First-principles data

rhombohedral In<sub>4</sub>NAs<sub>2</sub>Sb (space group R3m, no. 160), V<sub>In</sub><sup>×</sup> (next to 1 As and 3 Sb), vs. pure elements, 32 atoms/cell by r²SCAN → formation enthalpy 1.48 eV
hexagonal Zr<sub>6</sub>HfSc (space group P-6m2, no. 187), V<sub>Zr</sub><sup>×</sup> (site 2 of 2), vs. pure elements, 24 atoms/cell by r²SCAN → formation enthalpy 2.59 eV
Ta2NbWS8 (space group Pmm2), neutral Ta vacancy (site 2 of 2), 24-atom cell, from the pure elements by LDA (remark: doubtful: it includes the strain energy of another functional's geometry) → formation enthalpy 5.78 eV
monoclinic ordered Hg<sub>0.2</sub>Zn<sub>0.8</sub>S<sub>0.6</sub>Te<sub>0.4</sub> (space group Cm, no. 8), V<sub>S</sub><sup>×</sup> (site 2 of 3), vs. pure elements, 30 atoms/cell by HSE (remark: doubtful: it includes the strain energy of another functional's geometry) → formation enthalpy 3.47 eV